According to r²SCAN, In_B at the B core of the 30° Shockley partial dislocation in cubic boron monophosphide (BP) (#216) (Burgers vector 1/6⟨112⟩, line along ⟨110⟩, glide plane (111), core structure: glide set, with its core atoms paired along the line, one defect per 12.8 Å of line) has a distance from In to its nearest atom (at the core, charge 0) of 2.34 Å, a Löwdin charge of In (at the core, charge 0) of 0.24 e, a distance of its best site from the core's centre (charge 0) of 2.6 Å and an excess Voronoi volume of its best site in the clean core (charge 0) of 6.6 %. According to r²SCAN, In_B at the As core of the 30° Shockley partial dislocation in cubic boron monoarsenide (BAs) (#216) (Burgers vector 1/6⟨112⟩, line along ⟨110⟩, glide plane (111), core structure: glide set, with its core atoms paired along the line, one defect per 13.5 Å of line) has a distance from In to its nearest atom (at the core, charge 0) of 2.43 Å, a Löwdin charge of In (at the core, charge 0) of 0.16 e, a distance of its best site from the core's centre (charge 0) of 2.7 Å and an excess Voronoi volume of its best site in the clean core (charge 0) of 6.0 %.